| compound | space group | theory | result |
|---|---|---|---|
| Sr3EuN2I2 | P3m1 | r2SCAN+rVV10 | shortest Eu–N distance 2.60 Å; shortest Sr–N distance 2.63 Å; shortest Eu–I distance 3.37 Å; shortest Sr–I distance 3.41 Å |
| monoclinic Ba$_{3}$Au$_{2}$In$_{4}$ | C2/m | r2SCAN | V/N 31.1 Å³ per atom |
| trigonal Cd$_{2}$O(OH)$_{2}$ | P$\bar{3}$m1 | r2SCAN+rVV10 | effective mass of electrons 0.27 mₑ |
| LaGaAl | C2/m | r2SCAN | formation energy -0.63 eV per atom |
| monoclinic La$_{3}$NiIn | C2/m | r2SCAN | 5d-projected local density of states at the Fermi level per eV per lanthanum atom 0.76; 4f-projected local density of states at the Fermi level per eV per lanthanum atom 0.085; 3d-projected local density of states at the Fermi level per eV per nickel atom 0.21; 5s-projected local density of states at the Fermi level per eV per indium atom 0.036; 5p-projected local density of states at the Fermi level per eV per indium atom 0.40 |
| tetragonal ScCu$_{2}$Zn$_{4}$ | I4/mmm | r2SCAN | 3d-projected local density of states at the Fermi level per eV per scandium atom 0.84; 3d-projected local density of states at the Fermi level per eV per copper atom 0.090; 3d-projected local density of states at the Fermi level per eV per zinc atom 0.008 |
| rhombohedral Ag$_{3}$Al$_{2}$F$_{9}$ | R$\bar{3}$c | r2SCAN | electric field gradient V$_{zz}$ at Ag 1.04 ×10²¹ V/m²; quadrupole asymmetry parameter for silver 0.96; electric field gradient V$_{zz}$ at Al 1.04 ×10²¹ V/m²; quadrupole asymmetry parameter for aluminum 0.00; Al quadrupolar coupling constant C$_{Q}$ (absolute value) 3.70 MHz; frequency of the uppermost Al NQR line 1.11 MHz |
| C12H17NS | P21 | r2SCAN+rVV10 | energy above the convex hull 112 meV atom⁻¹; atomization energy per atom 4.61 eV per atom; mass per unit volume 1.28 g cm⁻³ |
| CsZnI3 | Cmc21 | r2SCAN+rVV10 shifted to the HSE06 gap | refractive index at 589 nm for light polarized along a 2.06; RI at 589 nm (along b) 1.98; RI at 589 nm (along c) 2.00 |
| tetragonal KAc(CN$_{2}$)$_{2}$ | I422 | r2SCAN | V/N 14.6 Å³ per atom |
| cubic LaZn$_{13}$ | Fm$\bar{3}$c | r2SCAN | real permittivity ε′ at 633 nm -1.7; imaginary part of the dielectric function at 633 nm 40 |
| tetragonal Zr$_{2}$Ti$_{5}$Ni$_{2}$Al | P4/mbm | r2SCAN | electric field gradient V$_{zz}$ at Zr -4.46 ×10²¹ V/m²; quadrupole asymmetry parameter for zirconium 0.31; Zr quadrupolar coupling constant C$_{Q}$ (absolute value) 19.0 MHz; frequency of the uppermost Zr NQR line 5.59 MHz; electric field gradient V$_{zz}$ at Ni 7.50 ×10²¹ V/m²; quadrupole asymmetry parameter for nickel 0.15 |
| trigonal BaSrPbCl$_{6}$ | P$\bar{3}$1c | r2SCAN+rVV10 | mean Bader effective charge Q$_{B}$ of Ba 1.64 e; mean Bader effective charge Q$_{B}$ of Sr 1.63 e; mean Bader effective charge Q$_{B}$ of Pb 1.34 e; mean Bader effective charge Q$_{B}$ of Cl -0.77 e |
| rhombohedral Sc$_{3}$Co$_{7}$Zn$_{2}$ | R$\bar{3}$m | r2SCAN | mean Bader effective charge Q$_{B}$ of Sc 1.54 e; mean Bader effective charge Q$_{B}$ of Co -0.58 e; mean Bader effective charge Q$_{B}$ of Zn -0.28 e |
| monoclinic LaMgSi | C2/m | r2SCAN | Drude plasma energy ħΩ_p 2.19 eV; Fermi-surface rms average of v$_{F}$ 3.40 ×10⁵ m/s; resistivity–mean free path product (ρλ) 37.8 ×10⁻¹⁶ Ω m²; ω$_{p}$,min 1.62 eV; largest principal plasma frequency 2.77 eV; resistivity × MFP along the best axis 26.0 ×10⁻¹⁶ Ω m² |
| ScMgCu4Sn2 | P4/mmm | r2SCAN | density of states at the Fermi level 0.25 per eV per atom |